Computed values

As substituting for Nb (As_Nb) in A15 Nb3Ge (sublattice concentration 1/24) was studied in DFT-HSE06, where its energy of substitution equals -0.61 eV.

Within DFT-PBEsol, a neutral Se vacancy (V_Se) (site 3 of 3) in HfSn2Se6 (P-3m1, trigonal) (36-atom supercell, elemental reference states) (remark: doubtful: it includes the strain energy of another functional's geometry) is found to have a defect formation energy of 1.12 eV.